Simulation summary

Ni3 Sr1 [R-3m, #166] / r2SCAN meta-GGA / density 6.07 g/cm³ / cohesive energy 3.94 eV/atom / states at Fermi level 0.912 per eV per atom
Mo1 O5 Se1 [Cm, #8] / r2SCAN+U / density 3.60 g/cm³
brownmillerite-type Ca2Cr2O5 / r2SCAN+U+rVV10 / density 4.02 g/cm³
Cs3 I1 Te1 [R-3, #148] / DFT (PBE) / density 3.08 g/cm³ / energy above competing phases 56 meV/atom / cohesive energy 2.37 eV/atom